Pt(acac)2-based thermal ALD of platinum on platinum (111) with H2 as the reactant gas, doses: 10 Pa for 2 s then 100 Pa for 10 s, with 5 s purges, acac: acetylacetonate by a mean-field microkinetic model on optB88-vdW//rev-vdW-DF2 (worse than guessing on published processes) (remark: this model missed its lab check; the model has no sink for the precursor's carbon, so any that stays limits growth; no sign that the precursor is stable; the window has gaps) → ALD window upper limit (scan range 50–400 °C) 350 °C
thermal (non-plasma) ALD of Cu on Cu(111): CpCu(P(CH3)3) followed by HCOOH, doses: 10 Pa for 2 s then 100 Pa for 10 s, with 5 s purges by a mean-field microkinetic model on r2SCAN+rVV10//rev-vdW-DF2 (worse than guessing on published processes) (remark: this model missed its lab check; the precursor already loosens a ligand as it lands; the model has no sink for the precursor's carbon, so any that stays limits growth; no sign that the precursor is stable) → ALD window upper limit (scan range 50–400 °C) 400 °C
thermal ALD of rhodium films on Rh(100) from Rh(CH2CHCH2)(CO)2, with H2O as the second reactant, doses: 10 Pa for 2 s then 100 Pa for 10 s, with 5 s purges by a mean-field microkinetic model on rev-vdW-DF2 (worse than guessing on published processes) (remark: this model missed its lab check; the model has no sink for the precursor's carbon, so any that stays limits growth; no sign that the precursor is stable; saturation is unsure, as dense layers rebuild the surface; rests on which adsorbates are assumed to crowd each other; the precursor may go on decomposing, so the real window may end far lower; the film may be impure) → ALD window upper limit (scan range 50–400 °C) 400 °C
thermal ALD of iridium on Ir(111) with IrH(CO)4 as the precursor, followed by O2 and then NH3, doses: 10 Pa for 2 s then 100 Pa for 10 s then 100 Pa for 10 s, with 5 s purges by a mean-field microkinetic model on r2SCAN+rVV10//rev-vdW-DF2 (worse than guessing on published processes) (remark: this model missed its lab check; the model has no sink for the precursor's carbon, so any that stays limits growth; no sign that the precursor is stable) → ALD window upper limit (scan range 50–400 °C) 75 °C
thermal ALD of molybdenum films on Mo(111) from Mo(C6H6)2, with O3 as the second reactant, doses: 10 Pa for 2 s then 100 Pa for 10 s, with 5 s purges by a mean-field microkinetic model on optB88-vdW//rev-vdW-DF2 (worse than guessing on published processes) (remark: this model missed its lab check; the growth of metal is probably false, as such processes give oxides; the model has no sink for the precursor's carbon, so any that stays limits growth; no sign that the precursor is stable; saturation is unsure, as dense layers rebuild the surface) → ALD window upper limit (scan range 50–400 °C) 400 °C
Ru growth on Ru(0001) by thermal ALD with Ru(hfac)2(CO)2 and N2H4 pulses, in that order, doses: 10 Pa for 2 s then 100 Pa for 10 s, with 5 s purges, hfac: hexafluoroacetylacetonate by a mean-field microkinetic model on optB88-vdW//rev-vdW-DF2 (worse than guessing on published processes) (remark: this model missed its lab check; the model has no sink for the precursor's carbon, so any that stays limits growth; no sign that the precursor is stable) → ALD window upper limit (scan range 50–400 °C) 400 °C
AB thermal ALD cycle for Ni on Ni(111) with A = Ni(Me-amd)2 and B = N2O, doses: 10 Pa for 2 s then 100 Pa for 10 s, with 5 s purges, Me-amd: N,N'-dimethylacetamidinate by a mean-field microkinetic model on rev-vdW-DF2 (worse than guessing on published processes) (remark: this model missed its lab check; may miss an oxide, with no Hubbard U; the model has no sink for the precursor's carbon, so any that stays limits growth; no sign that the precursor is stable; rests on which adsorbates are assumed to crowd each other; the precursor may go on decomposing, so the real window may end far lower; the film may be impure) → ALD window upper limit (scan range 50–400 °C) 400 °C
thermal ALD of cobalt on Co(0001) with Co2(CO)8 as the precursor, followed by O2 and then NH3, doses: 10 Pa for 2 s then 100 Pa for 10 s then 100 Pa for 10 s, with 5 s purges by a mean-field microkinetic model on rev-vdW-DF2 (worse than guessing on published processes) (remark: this model missed its lab check; may miss an oxide, with no Hubbard U; the model has no sink for the precursor's carbon, so any that stays limits growth; no sign that the precursor is stable; rests on which adsorbates are assumed to crowd each other; the film may be impure) → ALD window upper limit (scan range 50–400 °C) 50 °C